Formula & Space group & System & Functional & Remark & Result & lab value \\
\hline
Ni2Zn3Ge & Fd-3m & - & r2SCAN meta-GGA & - & density ρ 8.25 g/cm^3; energy above the lowest-energy combination of other phases 13 meV per atom; cohesive energy of the solid 3.14 eV per atom; Fermi-level density of states 0.32 per eV per atom & density 7.96 g/cm³ (Ni2SiZn3 type, X-ray density, X-ray diffraction) \\
GeAs$_{2}$Te$_{4}$ & R$\bar{3}$m, rhombohedral & - & HSE06 hybrid DFT & - & calculated min. direct gap 0.72 eV; calculated band gap including spin-orbit coupling 0.31 eV & - \\
Gd$_{6}$WO$_{12}$(0001) surface & R$\bar{3}$, rhombohedral & - & r2SCAN meta-GGA & with the H2O split & E$_{ad}$ of H$_{2}$O on a metal(loid) cation -1.46 eV; CO adsorption energy minus H$_{2}$O adsorption energy on a metal/metalloid cation 1.16 eV & - \\
Sr$_{7}$PdRh$_{8}$Te$_{8}$O$_{48}$ & C2, monoclinic & - & r2SCAN meta-GGA & the magnetic order is undecided & largest atomic magnetic moment 1.32 Bohr magnetons; magnetic polarization J 0.02 T; energy of the lowest non-ferromagnetic order relative to the ferromagnetic state -3 meV per magnetic atom & - \\
yavapaiite-type BaGe(PO$_{4}$)$_{2}$ & C2/m, monoclinic & - & r2SCAN meta-GGA & - & calculated min. direct gap 5.42 eV & - \\
CaMgGeO4 & Pnma & - & HSE06 with spin-orbit coupling where it matters, over all directions & - & electron effective mass m* 0.44 m_0 & - \\
Pt$_{5}$HgP(111) surface & P4/mmm, tetragonal & - & r2SCAN meta-GGA & - & E$_{surf}$ 1.32 J/m² & - \\
MgB12C2 & Imma & (101) surface & r2SCAN+rVV10 & about 0.6 eV less on a face of like energy & E$_{vac}$ − E$_{CBM}$ (semilocal DFT) 3.54 eV; ionization potential (semilocal DFT) 5.92 eV & - \\